Pt2CuIn4 (space group R-3m), Ag substituting for Pt, 1 in 8 / optB88-vdW / mean density of states in a window of roughly ±0.4 eV centred on EF 0.430 states/eV per atom
SnNi6Se2 (space group Cm), Bi incorporated on the Sn sublattice, substituted fraction x = 1/4 / r2SCAN / mean density of states in a window of roughly ±0.4 eV centred on EF 0.721 states/eV per atom
hexagonal WN (space group P-6m2), As incorporated on the W sublattice, substituted fraction x = 1/18 / r2SCAN / mean density of states in a window of roughly ±0.4 eV centred on EF 0.471 states/eV per atom
Sn4Mo3ReW4 (space group Amm2) / r2SCAN / mean density of states in a window of roughly ±0.4 eV centred on EF 0.398 states/eV per atom / enthalpy of mixing ΔH_mix from the I4/mmm end members WMoSn and WReSn -8.389 meV per atom